Compound, Symmetry, System, Method, Remark, Result
"SF₆/a-Si₃N₄ (4.3 NH₂ nm⁻², 4.3 NH nm⁻²)", -, "not dissociated, surface concentration 0.86E14 cm-2", RPBE-D3//r²SCAN+rVV10, "not checked against measurements; one small patch, and a learned potential made the glass; the surface is metastable, as it has a lower form", binding energy to the surface (negative if bound) -0.26 eV
"chlorine-terminated Si(001)-2×1 surface, in-plane strain −1.5% (positive = tensile)", -, "reaction Sn (second layer) + Si (top layer) → Sn (top layer) + Si (second layer) (direct exchange between the top two layers; the two bonded atoms swap places directly, with no adatom or vacancy to help), 2.29 nm² slab cell", r²SCAN+rVV10, not checked against measurements, reaction energy ΔE -0.05 eV
OSG (SiCOH) with a Si-CH₂-Si to Si-O-Si ratio of 1:3 (Si₃₂C₁₆O₄₈H₃₂ cell), -, "one Cl2 molecule, static, min.-energy site, 1 cell, d(center–nearest atom) = 3.25 Å in pristine glass, min. contact d(Cl···O) = 2.90 Å", r²SCAN+rVV10, "the glass is a bond-switching model; for the intact gas, which may also react with the glass", "harmonic vibrational frequency of the guest's highest mode with the glass atoms frozen 520 1/cm; 2nd highest harmonic frequency of the guest (host atoms fixed) 90 1/cm; harmonic wavenumber ν̃ of the 3rd highest guest mode in a rigid glass matrix 90 1/cm; ω_harm of the guest (4th highest mode, fixed host) 50 1/cm; ω_harm of the guest (5th highest mode, fixed host) 40 1/cm; ω_harm of the guest (6th highest mode, fixed host) 30 1/cm"
amorphous SiO2 with 4.1 F per nm², -, "etch step (*O)SiF3 + HF(g) + HF(g) → *OH + HF(g) + SiF4(g) (HF breaking the last Si-O back bond, with a second HF as the proton's relay; once the site has reacted with 1 HF), at the Si that starts bonded to F at 1.56, F at 1.57, F at 1.57 and O at 1.61 Å, whose 1.61 Å bond breaks, 1.45 nm² cell", HSE06-D3(BJ)//r²SCAN+rVV10 with a ωB97M-V cluster correction, "not checked against measurements; one patch of a glass that a learned potential made; one site of one small amorphous model; the surface is metastable, as it has a lower form", coadsorption energy E_coads of both reactant molecules (negative = bound) -0.63 eV; ΣE(isolated products) − ΣE(isolated reactants) -0.20 eV; adsorbed product complex energy with respect to the isolated reactants -0.85 eV; product desorption energy (total for both gas molecules) 0.65 eV
TaP, I4₁md, "free-standing 0.43 nm thick (112) film, [111̄] transport at 300 K, 4 atomic planes, top and bottom surfaces differ, upper one terminated by Ta", RPBE on rescaled r²SCAN geometries, not checked against measurements; very sensitive to the Fermi level, width-normalized ballistic conductance at ΔEF = -0.2 eV 3.31 G₀/nm; width-normalized ballistic conductance at ΔEF = -0.1 eV 1.31 G₀/nm; width-normalized ballistic conductance at ΔEF = +0.1 eV 1.35 G₀/nm; width-normalized ballistic conductance at ΔEF = +0.2 eV 2.53 G₀/nm
Gd-doped monoclinic Hf₀.₅Zr₀.₅O₂ (P21/c) with Gd on 12.5% of cation sites and charge-compensating vacancies on 3.12% of O sites, -, "σ = 0, single SQS configuration, Hf₁₄Zr₁₄Gd₄O₆₂", r²SCAN+rVV10, not checked against measurements, K_VRH 182 GPa; VRH shear modulus 88 GPa
amorphous phase of InGaZnO₄ (270 K/ps quench), -, "In atom (bonded to 6 O; 3.59 Å from the defect) at interstitial H (charge -1; as H on metal; nearest metals Ga at 1.6 Å, Ga at 2.3 Å, In at 2.5 Å, Ga at 3.0 Å and Ga at 3.2 Å)", HSE06 on r²SCAN geometries, "such values missed their lab check, which had only other elements; a learned potential made the glass; usually not the lowest form at this charge", quadrupole coupling constant C_Q of ¹¹⁵In -45 MHz
single Mo adatom on clean TiN(100), -, no chemical reaction with the support, r²SCAN+rVV10, this method missed its lab check, "adatom adsorption energy vs. free atom, sign chosen so that positive means bound 1.99 eV"
bilayer of MoSSe (S-Mo-Se from the bottom) on MoSSe (Se-Mo-S from the bottom) in AbA AbA stacking, -, "bottom-up stacking notation, uppercase anions", rev-vdW-DF2, not checked against measurements; sensitive to the choice of valence shells, energy measured from that of the AbA BcB registry 78.61 meV per unit cell; van der Waals gap (distance between facing atomic planes) 3.618 angstrom
4H-SiC, -, "defect pair of O replacing C and O replacing C, 4H polytype, charge +2, on the C site with 4 Si at 1.88 to 1.90 Å, atom: O with 3 Si at 1.85 to 1.86 Å, part of the defect", r2SCAN, -, net Bader charge on O in the ground state -1.66 e
"one Pd atom on unsupported monolayer h-BN with a hole formed by removing one N and its three neighbours, its 6 rim atoms replaced with O", -, "adsorbed state, relaxed", r²SCAN+rVV10, this method missed its lab check, distance from the sheet's mid-plane 0.75 angstrom
transition state 3 for aqueous-phase rupture of the Si–N bond by H₂SO₄ in a SiF₃-N(SiH₃)₂ cluster representing silicon nitride, -, "3 further explicit waters, etchant at 1 mol/L, its parts already together, associative path; at this point: H transfer", B3LYP-D4/C-PCM, -, distance between the central Si and the leaving N 1.855 angstrom; absolute value of the imaginary frequency 348 1/cm
amorphous In-Ga oxide (In:Ga = 1:1), -, "In atom (bonded to 6 O; 3.99 Å from the defect) at interstitial H (charge -1; as H on metal; nearest metals Ga at 1.6 Å, Ga at 2.5 Å, Ga at 2.5 Å, In at 2.9 Å and Ga at 3.2 Å)", LAK on r²SCAN geometries, "such values missed their lab check, which had only other elements; a learned potential made the glass; usually not the lowest form at this charge", quadrupole coupling constant C_Q of ¹¹⁵In 207 MHz
Pt in place of one Si atom in the top plane of the Si-terminated hexagonal MoSi2(10-11) surface, -, -, r²SCAN+rVV10 on rescaled rev-vdW-DF2 geometries, the same calculation in rev-vdW-DF2 missed its lab check on pure metals, "substitution energy E_sub (Pt on the Si site, elemental solid reference states) 0.62 eV; E_segr from a like site at 4.5 Å depth to this site (negative if exothermic) -0.81 eV"
Si(111):H (1 H per top Si), -, "etch step (*Si)SiH2(OH) + HCl(g) → *SiH + SiH2Cl(OH)(g) (HCl breaking the last Si-Si back bond), periodic slab with a lateral area of 1.15 nm²", transition-state theory on rev-vdW-DF2//r²SCAN+rVV10, r2SCAN+rVV10 missed its lab check on barriers, "log₁₀ of the barrier-crossing rate (s⁻¹ per free site) from the gas phase at 25 °C and 1 Torr -14.8; log₁₀ of the barrier-crossing rate (s⁻¹ per free site) from the gas phase at 250 °C and 1 Torr -7.5; log₁₀ of the barrier-crossing rate (s⁻¹ per free site) from the gas phase at 600 °C and 1 Torr -3.6; log10 of the forward rate constant (s⁻¹) at 25 °C, starting from the adsorbed reactant -9.9; log10 of the forward rate constant (s⁻¹) at 250 °C, starting from the adsorbed reactant -0.7; log10 of the forward rate constant (s⁻¹) at 600 °C, starting from the adsorbed reactant 4.2"
"initially bare m-HfO₂(1̄11) at an oxygen replacement density of 1.5 nm⁻², with 2 Br taking the place of each O", -, "reaction O(surface) + 2 HBr(g) → 2 Br(surface) + H2O(g), lateral cell area of 1.31 nm²", (RPA+rSE)@PBEsol//r²SCAN+rVV10, not checked against measurements; rSE may overbind here, average reaction energy from zero to this coverage -2.23 eV
C-type Sc₂O₃, -, "C replacing Sc, Wyckoff 24d, CN = 6 (O), d_avg = 2.12 Å", r²SCAN with HSE06 band edges, this method missed its lab check, q_max (stable charge states) 1 e; lowest charge state that is stable -1 e
interstitial H2O (molecular or as 2 OH) in a-In-Ga-Zn-O with In:Ga:Zn = 1:2:1, -, "at a site beside a void where it rests at charge 0 as two hydroxyls, with O bonded to Ga at 1.92 Å, Ga at 2.03 Å, and O bonded to Ga at 1.92 Å, Ga at 2.03 Å", r2SCAN, "a learned potential made the glass; not checked against measurements, and a related check on crystals missed; one site in one model; includes a lasting rearrangement of the glass", dissociation energy ΔE_diss (intact molecule → two hydroxyls) -0.60 eV
amorphous Al₂O₃ film surface with an areal OH density of 7.2/nm², -, "reaction Mo(MeCp)(CO)2(NO) → Mo(MeCp)(CO)(NO)* + CO (Mo(MeCp)(CO)2(NO) = dicarbonyl(methylcyclopentadienyl)(nitrosyl)molybdenum) at a full inhibitor layer of acetylacetone (enol) (bound by Hacac + OH* → C5H7O2* + H2O; 3.6 per nm²), less one molecule per cell,, lateral cell area: 1.11 nm²", HSE06-D3(BJ)//r²SCAN+rVV10, not checked against measurements; one patch of a glass that a learned potential made; the slab has a lower form, "ETS relative to the separated reactants 1.60 eV; activation energy from the adsorbed state 2.27 eV; ΔETS = ETS(with inhibitor) − ETS(without inhibitor), best site on each surface 1.47 eV; reaction energy from the separated reactants to the adsorbed products 1.21 eV; ΔEr for non-interacting reactants going to non-interacting products 1.35 eV"
gas-phase reaction SiCl3CH3 → SiCl2CH2 + HCl, -, -, rev-vdW-DF2//PBE0-D3(BJ), -, enthalpy of reaction at 298 K 322.5 kJ/mol
gaseous InMe2(vinyl), -, name: dimethyl(vinyl)indium, CCSD(T)//ωB97X-D3(BJ), not checked against measurements, vertical ionization potential 9.14 eV; adiabatic ionization energy 8.18 eV; AEA 0.37 eV; VDE (anion) 1.08 eV
decomposition of adsorbed RuO(CH₂CHCHCH₂) to adsorbed RuO and adsorbed CH₂CHCHCH₂ on the Ru(101̄1) surface, -, -, harmonic transition-state theory on rev-vdW-DF2, this method missed its lab check on barriers, "log10(kf/s⁻¹) at 200 °C 4.4; log10(kf/s⁻¹) at 300 °C 5.9; log10(kf/s⁻¹) at 400 °C 6.9; log₁₀(k_−1/s⁻¹), reverse step, per site with θ = 1 for each reacting adsorbate, T = 300 °C 4.8"
t-phase Hf₀.₅Zr₀.₅O₂ (P42/nmc) with 3.12% Ca (cation-site basis) and 1.56% compensating O vacancies (O-site basis), -, "epitaxial constraint: polar phase (001), biaxial strain -1%, orientation of lowest energy for this phase, 1 SQS, Zr₁₆Hf₁₅CaO₆₃", r²SCAN+rVV10, -, "Z*(Ca), mean 2.54 e; Z*(Hf), mean 5.27 e; Z*(Zr), mean 5.40 e; Z*(O), mean -2.67 e"
aqueous-phase ligand exchange [Fe(H₂O)₆]²⁺ + C₆H₄N₃⁻ → [Fe(C₆H₄N₃)(H₂O)₅]⁺ + H₂O, -, "ligand, in any protonation state: benzotriazole", LC-ωPBE-D3(BJ)/SMD//B3LYP-D4 with no outer waters, the same calculation in ωB97M-V/SMD missed its lab check; the method's mean absolute error on like measurements is 8.8 log units, log stability constant (log₁₀ K) at 25 °C 7.2
"amorphous mixed oxide of indium, gallium and zinc in the atomic proportions 2:1:2", -, "O atom (neighbours Ga at 1.80 Å (which has 4 O), Zn at 1.91 Å (4 O), Zn at 1.94 Å (4 O); 3.54 Å from the defect) at an O vacancy (charge +2; the missing O was bonded to 1 In and 3 Zn; nearest metals Zn at 1.8 Å, Zn at 2.7 Å, In at 3.1 Å, Zn at 3.5 Å and Ga at 3.6 Å)", LAK on r²SCAN geometries, "such values missed their lab check; a learned potential made the glass; includes a lasting rearrangement of the glass; the sign means little, as η is near 1", oxygen-17 quadrupolar coupling C_Q -4.37 MHz; electric-field-gradient (EFG) asymmetry η 0.89
"amorphous mixed oxide of indium, gallium and zinc in the atomic proportions 1:1:4", -, "Ga atom (with a share of the trapped electrons; neighbours O at 1.88, 1.90 and 1.92 Å; nearest metal In at 2.58 Å; 1.55 Å from the defect) at an O vacancy holding one H (charge -1; as H on metal; the missing O was bonded to 1 In and 3 Zn; nearest metals Ga at 1.5 Å, In at 1.8 Å, Zn at 2.5 Å, Zn at 2.6 Å and Zn at 3.3 Å)", r2SCAN, "a learned potential made the glass; metals trap two of the electrons, and in HSE06 such forms are almost never as stable as charge +1", additional s electron count in the atom's sphere compared with its defect-free value 0.11
Gd-doped wurtzite AlN with Gd on 8.33% of cation sites, -, "(0001) thin film under +2% biaxial strain, one quasirandom Al₄₄Gd₄N₄₈ supercell", r²SCAN+rVV10, not checked against measurements, "basal-plane static dielectric constant at fixed strain 8.94; κ33 (static, fixed strain) 10.82"
wurtzite Al0.75Sc0.25N with Y on 16.7% of the cation sites, -, "stress-free, one quasi-random Al28Sc12Y8N48 cell", r²SCAN+rVV10, this method missed its lab check, thickness-mode electromechanical coupling coefficient kt² 20.7 %
AlH(dmap) adsorbed on Cu(111), -, dmap: 1-dimethylamino-2-propoxide, optB88-vdW//rev-vdW-DF2, the same calculation in rev-vdW-DF2 missed its lab check, "energy of formation from Al(s), CH₄(g), H₂O(g), NH₃(g) and H₂(g) 1.79 eV"
gas-phase reaction PMe2(OSiMe3) → PMe2 + OSiMe3, -, -, PBE0-D3(BJ), not checked against measurements, "BDE_298 398.8 kJ/mol; ΔS(298 K, 1 bar) for the reaction 186 J/(mol K)"
adsorbate-free Ir(111), -, "surface Ir atom (bonded to 9 Ir, and to O of the adsorbate; 0.1 Å above the adsorbate-free surface's top heavy atom; one of 3 alike) beside intact adsorbed RuO4, surface coverage 0.98 nm⁻²", PBEsol ΔSCF on r²SCAN+rVV10 geometries, "its lab check passed, but had no case like this; at best metastable, as a reacted form is lower", BE(Ir 4f7/2) relative to the Fermi edge with single-line experimental calibration 60.99 eV; Ir 4f7/2 binding energy shift relative to the substrate peak 0.18 eV
"amorphous mixed oxide of indium, gallium and zinc in the atomic proportions 1:3:2", -, "O atom (neighbours Zn at 1.95 Å (which has 4 O), Zn at 2.04 Å (4 O), In at 2.10 Å (5 O), In at 2.14 Å (6 O)), quenched structure 2, no defects, broadening of 1 eV, energy axis shifted so the ZnO peak matches experiment", r²SCAN with half a core hole, not checked against measurements; a learned potential made the glass, X-ray absorption cross-section σ at O K-edge peak 1 of 3 0.95 Mb; X-ray absorption cross-section σ at the 2nd of 3 O K-edge peaks 1.02 Mb; O K-edge absorption cross section at the 3rd of 3 peaks 0.95 Mb